First-principles data

Calculations on F on O's site in cubic Y2O3 (Ia-3) (charge 0, spin 1/2, about C1 symmetry, nucleus: Y with 6 O at 2.24 to 2.37 Å, 3.72 Å from the atom with the most spin) with PBEsol on HSE06 geometries (remark: hardly checked against measurements for such a metal; this charge is never the stable one; the orbital term is left out, and may be large; the isotropic part lacks core polarization) yield an isotropic ⁸⁹Y hyperfine coupling a of -22.6 MHz and an axial ⁸⁹Y hyperfine coupling b (A∥ = a + 2b) of -2.43 MHz.